Ba2Mn3As2O2 [I-4m2], -1% uniaxial strain along [110]
functional: DFT (PBEsol)
average DOS within approximately ±0.2 eV of the Fermi level: 0.402 states/eV per atom
maximum spin magnetic moment on a single atom: 3.362 Bohr magnetons
E_strained − E_unstrained: 0.597 meV per atom
uniaxial stress (+ tensile, − compressive): -0.870 GPa

TaMoS4 [No. 187], +3% biaxial strain in the (0001) plane, other dimensions held
functional: PBE+D3(BJ)
average DOS within approximately ±0.2 eV of the Fermi level: 0.408 states/eV per atom
E_strained − E_unstrained: 25.54 meV per atom
mean in-plane stress σ∥ (positive = tensile): 7.369 GPa